DFT results

* H-covered Si(001)-2×1, reaction GeCl2(g) + H* → GeHCl2* (insertion in a surface bond) at a surface Si atom, 2.36 nm² cell: r2SCAN+rVV10 (remark: not checked against measurements) reaction barrier with respect to the adsorbed initial state 1.14 eV, transition-state energy relative to the separated reactants 0.54 eV, reverse barrier height 1.55 eV, largest energy rise from any state to any later state along the reaction coordinate 1.14 eV
* amorphous SiO2 with 4.1 OH per nm², reaction C4H10O3P* + H2O → BuPO3H2 + OH* at a full inhibitor layer of butylphosphonic acid (bound by BuPO3H2 + OH* → PC4H10O3* + H2O; 3.4 per nm²), 1.45 nm² cell: ωB97M-V//r2SCAN+rVV10 (remark: r2SCAN+rVV10 missed its lab check on layers' densities and losses; one patch of a glass that a learned potential made; the saddle covers only part of the step; the slab has a lower form; the top comes before the co-reactant splits) reaction barrier from the adsorbed state 1.29 eV, transition-state energy relative to the separated reactants 0.48 eV
* amorphous Si3N4 with 4.3 NH2 and 4.3 NH per nm², reaction N-H* + HfCp(OMe)3 → N-Hf(OMe)3* + CpH (HfCp(OMe)3 = (cyclopentadienyl)trimethoxohafnium), 1.16 nm² cell: rev-vdW-DF2//r2SCAN+rVV10 (remark: r2SCAN+rVV10 missed its lab check on barriers; its edge-sharing tetrahedra may be unusually reactive; one patch of a glass that a learned potential made; the slab has a lower form) reaction barrier from the adsorbed state 1.14 eV, transition-state energy relative to the separated reactants 0.12 eV
* 2×1-reconstructed Ge(001) with a single atomic layer of Si at the surface, otherwise H-saturated, reaction Cl* + H* → HCl(g) (recombinative desorption; both atoms leave one Si atom) with both atoms from the first of two neighbouring top atoms that aren't dimerised (SiH-Cl and SiH-H), lateral cell area of 2.56 nm²: r2SCAN+rVV10 (remark: this method missed its lab check on barriers) activation barrier 2.74 eV, reverse barrier from the adsorbed products 0.46 eV
* amorphous HfO2 with 6.7 OH per 100 Å² of surface, reaction O-H* + SiMe3Cl → O-SiMe3* + HCl (SiMe3Cl = chlorotrimethylsilane), slab cell with a surface area of 1.19 nm²: ωB97M-V//r2SCAN+rVV10 (remark: r2SCAN+rVV10 missed its lab check on barriers; a lower path may exist; one patch of a glass that a learned potential made) reaction barrier from the adsorbed state 0.98 eV, transition-state energy relative to the separated reactants 0.03 eV